Calculated properties

With r²SCAN on HSE06 geometries, we obtain for the S-Cu pair (S_O–Cu_Zn) in ZnO (zinc oxide) (charge 0, spin 1/2, about Cs symmetry, nucleus: Zn with 3 O at 1.96 Å and 1 S at 2.25 Å, 3.66 Å from the atom with the most spin, mean of 2 alike) a ⁶⁷Zn quadrupolar coupling constant C_Q of 8.23 MHz and a Voronoi spin population of the atom of 0.003 electrons.